Computed values

compound & space group & system & theory & remark & result & measured \\
\hline
BaZnSn2 & Cmcm & (001) surface, 9.5 Å film & r²SCAN+SOC & - & work function 3.53 eV & - \\
Ba3LaO4 & I4/mmm & (100) surface, 8.0 Å film & hybrid DFT (HSE06) & - & theoretical band gap 0.00 eV & - \\
HfRuNiSi2 & I-4m2 & - & TM & - & density of states within about 0.2 eV of the Fermi level 0.451 states/eV per atom & - \\
Ca$_{2}$TiPt$_{3}$Si$_{4}$ & C222 & Co dopant on a Pt site (4-fold site), 1 out of 9 & hybrid DFT (HSE06) & - & substitution energy 2.83 eV & - \\
Ti$_{2}$WPd$_{3}$Ge$_{3}$ & Amm2 & neutral Pd monovacancy (site 1 of 2), 36-atom supercell, referenced to the pure elements & PET-MAD-S 1.6 (machine-learned potential) & - & defect formation energy 1.31 eV & - \\
BeZnS$_{2}$(010) surface & Pmn2$_{1}$ & 7.2 Å thick film & hybrid DFT (HSE06) & - & mean distance to the nearest neighbour 2.138 Å; distance between the film's outermost nuclei 5.540 Å; shortest distance between two atoms 2.071 Å & - \\
NiB$_{4}$(11-20) surface & R-3m & 5.8 Å thick film & DFT (r2SCAN) & - & density of states within about 0.2 eV of the Fermi level 0.121 states/eV per atom & - \\
Ba$_{2}$InGaO$_{5}$ & Cm & - & DFT (PBEsol) & - & energy of formation -2.21 eV/atom & - \\
ZrTi$_{3}$V$_{2}$Si$_{6}$ & Pm & neutral interstitial N atom, 24-atom supercell, referenced to the pure elements & AM05 & doubtful: it includes the strain energy of another functional's geometry & defect formation energy -1.18 eV & - \\
La3SnSb2 & Immm & (100) surface, 9.0 Å film & DFT (r2SCAN) & - & electron affinity 3.63 eV & - \\
CrMnAl$_{2}$ & - & (110) surface slab, ≈10-Å-thick layer & HISS & - & density of states within about 0.2 eV of the Fermi level 0.211 states/eV per atom & - \\
Cr3Si-type Nb$_{3}$Pt & - & Rh dopant on a Pt site, 1 out of 8 & HISS & - & density of states within about 0.4 eV of the Fermi level 0.797 states/eV per atom & - \\
LaFI$_{2}$ & P6$_{3}$/mmc & - & r²SCAN+D3(BJ) & - & lattice constant a 4.283 Å; lattice constant c 15.74 Å; density 5.469 g/cm³; mean distance to the nearest neighbour 2.899 Å; mean spacing of the layers 7.869 Å & - \\
Li3ClI2 & Imm2 & (100) surface, 6.4 Å film & HSE12s & - & theoretical smallest direct gap 5.437 eV & - \\
Ta2VMo3 & P4/mmm & (101) surface, 6.0 Å film & DFT (r2SCAN) & - & work function 3.78 eV & - \\
perovskite bismuth indate(100) surface & Pna2$_{1}$ & 8.9 Å thick film & hybrid DFT (HSE06) & - & ionization energy 6.74 eV & - \\
HgZn$_{2}$S$_{2}$Se & P3m1 & Ag dopant on a Hg site, 1 out of 4 & DFT (PBEsol) & doubtful: the moment doesn't fit the electron count, so bands are partly filled on this k-mesh & net spin moment of the cell 0.553 μB; largest spin moment on one atom 0.081 μB & - \\
Sc$_{4}$IrNi$_{2}$ & R-3m & neutral Sc monovacancy (7-fold site), 28 atoms per supercell & PBEsol+DMFT & - & largest lasting moment of a d shell in the paramagnet 0.051 μB; largest instantaneous moment of a d shell 1.012 μB & - \\
BaCa$_{2}$MgSi$_{2}$O$_{8}$ & P-3 & Sb dopant on a Si site, 1 out of 6 & DD-RSH-CAM & - & theoretical gap between filled and empty levels 3.835 eV; net spin moment of the cell 1 μB; largest spin moment on one atom 0.296 μB & - \\
Y$_{3}$Cu$_{4}$Zn$_{2}$ & C2/m & - & DFT (r2SCAN) & - & density of states within about 0.2 eV of the Fermi level 0.686 states/eV per atom & - \\
YFe$_{6}$Ga$_{6}$ & Immm & neutral Fe monovacancy (site 2 of 2), 26 atoms per supercell & DFT (PBEsol) & - & mean outward shift of the defect site's first shell of neighbours -0.016 Å; largest shift of a host atom 0.081 Å & - \\
Co$_{2}$Ni$_{3}$Si$_{10}$ & I4/mmm & Ge dopant on a Si site (site 1 of 3), 5% Ge-doped & hybrid DFT (HSE06) & - & density of states within about 0.4 eV of the Fermi level 0.129 states/eV per atom & - \\
rhombohedral bismuth triselenide & - & - & N12-SX & - & theoretical widest gap near the Fermi level 0.919 eV; theoretical gap between filled and empty levels 0.919 eV & band gap = 0.3 eV (298 K) \\
Y$_{3}$GaS$_{6}$ & Cmc2$_{1}$ & Sn dopant on a Ga site, 1 out of 4 & r²SCAN+D3(BJ)-ATM & - & substitution energy 1.93 eV & - \\
NbVRu2 & P4/mmm & neutral Ru-on-V antisite, 32-atom cell, from the pure elements & PET-OMat-S (machine-learned potential) & - & defect formation energy 1.78 eV & - \\
ScZn2Ge & P4/mmm & Si substituting for Ge, 1 in 8 & MACE-MPA-0 (machine-learned potential) & - & substitution energy 0.17 eV & - \\
MgZrSc$_{5}$Sn & Amm2 & - & hybrid DFT (HSE06) & - & density of states within about 0.4 eV of the Fermi level 0.996 states/eV per atom; energy of mixing from MgZr6Sn and MgSc6Sn in the P-6m2 structure 14.15 meV/atom & - \\
La6PtZn5 & C2/m & neutral Zn vacancy (next to 8 La, 2 Pt and 4 Zn), 36-atom cell, from the pure elements & PET-MAD-S 1.6 (machine-learned potential) & - & defect formation energy 0.93 eV & - \\
In2Ga6As3PSb4 & Fmm2 & - & DFT (PBEsol) & - & volume 26.6 Å³/atom & - \\
Ni$_{4}$Ag$_{5}$ & I4/mmm & - & DFT (r2SCAN) & - & theoretical band gap 0.00 eV & - \\
BaSrPt & P3m1 & neutral Sr monovacancy, 27-atom supercell, referenced to the pure elements & r²SCAN+SOC & doubtful: it includes the strain energy of another functional's geometry & defect formation energy 2.53 eV & - \\
Au$_{3}$Sb$_{2}$(010) surface & Pbam & 16.8 Å thick film & MACE-MPA-0 (machine-learned potential) & - & surface energy 0.27 J/m2 & - \\